First-principles data

Task: estimate the MACE-MPA-0 (machine-learned potential) result for GdYCuO₄ (Cmcm, no. 63).
Answer: G_Hill 60.02 GPa, VRH-averaged elastic modulus E 158.9 GPa, frequency of the highest optical mode at Γ in the computed cell 562.7 cm-1, Voigt-Reuss-Hill Poisson ratio ν_VRH 0.324, longitudinal wave speed c_L in a polycrystal 5.789 km s⁻¹ and S-wave velocity of the polycrystalline material 2.953 km s⁻¹